First-principles data

crystal & method & remark & molar reaction enthalpy Δ_rH at T = 298 K [kJ mol⁻¹] \\
\hline
gas-phase formation of MoO(CH3O)Cl3 and HCl from MoOCl4 and CH3OH by protonolysis & PW6B95-D3(BJ)//ωB97X-D3(BJ) & the same calculation in ωB97M-V missed its lab check on transition metals' reaction enthalpies & -33.6 \\